Calculated properties

| crystal | space group | case | theory | ΔE$_f$ [eV] |
|---|---|---|---|---|
| Sr2RuGaN | P4/mmm | neutral N vacancy, 30-atom cell, from the pure elements | PBEsol | 3.60 |
| orthorhombic ScCu$_2$Si | Cmcm | neutral Si vacancy (V$_{Si}$), 32-atom supercell, elemental reference states | SevenNet-0 (machine-learned potential) | 2.03 |